DFT results

reaction Mo(CH2CCH2)Cp(CO)2* → MoCp(CO)2* + CH2CCH2* on Mo(321) by RPBE//rev-vdW-DF2 (remark: this method puts whole depositions too far uphill) → surface reaction energy ΔE, each adsorbate in its own cell -0.82 eV
clean (0001) surface of ruthenium, reaction Ru(chd)(CO)3 → Ru(chd)(CO)2* + CO* (Ru(chd)(CO)3 = tricarbonyl(1,3-cyclohexadiene)ruthenium) at a full inhibitor layer of ethanol (bound by EtOH → C2H5O* + ½ H2; 5.7 per nm²), less one molecule per cell,, in-plane cell area 1.57 nm² by optB88-vdW//r2SCAN+rVV10 (remark: not checked against measurements; the inhibitors move aside, over an unknown barrier) → energy change of reaction from isolated reactants to adsorbed products -2.17 eV